First-principles data

Ti3VCN3 [P4mm] / r2SCAN+SOC / average DOS within approximately ±0.2 eV of the Fermi level 0.480 states/eV per atom
AlPt [Pm-3m], on the lattice of ScPt / revPBE / average DOS within approximately ±0.2 eV of the Fermi level 0.412 states/eV per atom